DFT results

Within hybrid DFT (HSE06), Mo2CoB2(100) surface in Immm (11.0 Å film) (remark: doubtful: it includes the strain energy of another functional's geometry) is found to have an E_surf of 4.33 J m-2.